Calculations on NaLiV₂O₆ in C2/c, #15 with WC yield a calculated electronic band gap of 3.07 eV. With DFT-PBE, we obtain for As substituting for Ge (site 8 of 8) in SnSi7Ge8 in P1 (1 in 16) (remark: doubtful) a substitution energy of 0.48 eV. With r2SCAN+D3(BJ), we obtain for an isolated sheet of HfSSe in Cm, #8 (1-layer) a formation energy from the elements of -1.65 eV per atom. Calculations on the (001) CsI₃ surface in Pnma, #62 (t_film = 10.5 Å) with PW91 yield an IP of 6.06 eV. With PW91, we obtain for LiSrAlIn2P4 in P-42m (remark: doubtful: it includes the strain energy of another functional's geometry) an alloy formation enthalpy from the P-43m parent compounds LiSrIn₃P₄ and LiSrAl₃P₄ of -11.86 meV per atom. Calculations on Bi substituting for Mo in a sheet of MoTe2 (12.5% Bi) with DFT-PBEsol yield an electronic density of states near the Fermi level (within about 0.4 eV) of 0.417 states/eV per atom. Calculations on a neutral Si-on-Ge antisite in Co4GeSi3 in R3 (32-atom cell, from the pure elements) with PET-OMat-S (machine-learned potential) yield a defect formation energy of -0.95 eV. Calculations on the (110) surface of Hf4ZrC5 in C2/m (9.3 Å film) with DFT-PBEsol yield a mean nearest-neighbour (NN) spacing of 2.169 Å, a separation of the film's two opposite outermost atomic planes of 8.297 Å and a shortest interatomic distance of 2.035 Å. Calculations on the (11-20) surface of ScGaN2 in P3m1 (8.4 Å film) with DFT-PBEsol yield an E_surf of 1.44 J m-2. Calculations on Cu₂AgTeS₃Cl in Cm, #8 with PET-OMat-S+D3(BJ) (machine-learned potential) yield a bulk modulus of 55 GPa. Calculations on Au_Mg in MgZnSnSe₄ in I-4, #82 (1-in-5 replacement) with DFT-PBEsol yield an a of 5.801 Å, a c-axis length of 10.95 Å, an average distance from the dopant site to its 4 nearest neighbors of 2.551 Å and a ΔV/V (per-atom volumes) of -0.483 %. With HSE06@PBE, we obtain for the (010) Cd₃ZnS₂Se₂ surface in Cm, #8 (t_film = 10.4 Å) a calculated smallest valence-to-conduction band gap at the same k-point of 2.271 eV. Calculations on the (11-20) wurtzite GaAs surface (t_film = 12.2 Å) with DFT (LDA) yield a calculated electronic band gap of 0.84 eV. Experiment gives GaAs (phase not stated) a band gap of 1.43 eV (low-temperature grown). Calculations on the (10-10) GeHfO₄ surface in P6₃mc, #186 (t_film = 5.2 Å) with WC (remark: doubtful: it includes the strain energy of another functional's geometry) yield an E_surf of 1.17 J m-2. Calculations on Cu₄BrCl₃ in P-43m, #215 with DFT (LDA) yield a cell volume per atom of 18.8 A^3/atom. With DFT (LDA), we obtain for Oᵢ (q = 0) in B3 AlSb (cell size N_atoms = 32) a largest displacement magnitude among host-lattice atoms of 0.701 Å. With DFT-r2SCAN, we obtain for the (11-20) surface of Cd2PCl in P3m1 (8.6 Å film) a mean nearest-neighbour (NN) spacing of 2.505 Å, a separation of the film's two opposite outermost atomic planes of 7.415 Å and a shortest interatomic distance of 2.423 Å. Calculations on a neutral Si interstitial in fluorite-type CoSi2 in Fm-3m (24-atom cell) with DFT-PBEsol yield a largest displacement magnitude among host-lattice atoms of 1.938 Å. Calculations on the (010) GaAlP₂ surface in Pmc2₁, #26 (t_film = 13.3 Å) with DFT-PBEsol yield a mean nearest-neighbour (NN) spacing of 2.332 Å, a separation of the film's two opposite outermost atomic planes of 11.54 Å and a shortest interatomic distance of 2.265 Å. Calculations on the (001) MnP-type PdGe surface in Pnma, #62 (t_film = 12.4 Å) with DFT (LDA) (remark: doubtful) yield an electronic density of states near the Fermi level (within about 0.2 eV) of 0.408 states/eV per atom. With DFT-PBE, we obtain for K substituting for Rb in bcc Rb (1 in 32) an electronic density of states near the Fermi level (within about 0.4 eV) of 0.888 states/eV per atom. With DFT-r2SCAN, we obtain for Cuᵢ (q = 0) in rhombohedral GaF₃ (32-atom supercell, Ga-rich conditions) (remark: doubtful: it includes the strain energy of another functional's geometry) a defect formation energy of 3.55 eV. Calculations on the (010) Ga₃InN₄ surface in Cm, #8 (t_film = 6.6 Å) with DFT-PBE yield an E_surf of 1.37 J m-2. Calculations on the (11-20) SnSi₂ surface in P3m1, #156 (4.1-Å-thick slab passivated with hydrogen) with r2SCAN+rVV10 yield a calculated smallest valence-to-conduction band gap at the same k-point of 2.241 eV. Calculations on KAgSb₂S₄ in C2, #5 with DFT-PBE yield a calculated electronic band gap of 1.02 eV. With HSE03, we obtain for the (100) surface of LaCuOSe in P4/nmm (6.0 Å film) a calculated electronic band gap of 1.72 eV. When bulk LaCuOSe (ZrCuSiAs type, P4/nmm) is measured, the band gap is 2.8 eV. Calculations on the (11-20) surface of HgZnSSe in P3m1 (6.1 Å film) with optB88-vdW yield an IP of 6.07 eV. With DFT-PBEsol, we obtain for the (100) rutile RuO₂ surface (t_film = 8.9 Å) a work function φ of 5.60 eV. Experiment gives RuO2 (tetragonal, P42/mnm) a work function of 5.2 eV. With PBE+D3(BJ), we obtain for the (100) CaBe₂Ge₂ surface in P4/nmm, #129 (t_film = 6.1 Å) a work function φ of 4.15 eV. With BLYP, we obtain for Si₃C in R-3m, #166 an electronic density of states near the Fermi level (within about 0.4 eV) of 0.139 states/eV per atom. Calculations on a neutral In vacancy in In in I4/mmm (27-atom cell, from the pure elements) with AM05 (remark: doubtful: it includes the strain energy of another functional's geometry) yield a defect formation energy of 0.63 eV. In experiments on In (I4/mmm), the vacancy formation energy is 0.45 eV. Calculations on P_S in a sheet of MoSTe (doped with 14.3% phosphorus) with revPBE (remark: doubtful) yield a work function φ of 4.20 eV.